With r2SCAN+D3(BJ)-ATM, we obtain for a neutral vacant Zr site (Va_Zr) in a sheet of HfZrS4 (24-atom supercell, elemental reference states) (remark: doubtful: it includes the strain energy of another functional's geometry) a defect formation energy of 8.1 eV.

Calculations on ZnPb2SnSe2S2 (P21/m, monoclinic) with PBEsol yield a hole mass (harmonic mean over directions) of 0.177 m_e.

Calculations on the (111) surface of Sc6Ga2N (Fm-3m, cubic) (thickness t = 5.0 Å) with r2SCAN+rVV10 yield a density of states within about 0.2 eV of the Fermi level of 1.216 states/eV per atom.

With GAM, we obtain for the (100) surface of MnNi3 (I4/mmm, tetragonal) (thickness t = 8.8 Å) a density of states within about 0.2 eV of the Fermi level of 1.030 states/eV per atom, a spin polarisation near the Fermi level of -64.89 % and a largest spin moment on one atom of 3.991 μB.

Calculations on the (001) surface of Ga3P2As (C2/m, monoclinic) (thickness t = 10.0 Å) with PBEsol yield a surface energy of 1.0 J/m².

Calculations on neutral antisite Mg on the Pb sublattice (Mg_Pb) (next to 2 S and 4 Se) in MgPbSSe (P2/m, monoclinic) (32-atom supercell, elemental reference states) with PET-OMat-S (machine-learned potential) yield a defect formation energy of -1.4 eV.

With r2SCAN, we obtain for Hf substituting for K in KNbO3 (Pm) (1 in 6) (remark: doubtful: the result may have an error that comes from the set-up or the analysis) a mean distance from the doped site to its 12 nearest neighbours of 2.646 Å.

With r2SCAN+rVV10, we obtain for an atomically thin sheet of ScInTe3 (Cmc21, orthorhombic) (1-layer slab) an ionization potential of 5.4 eV.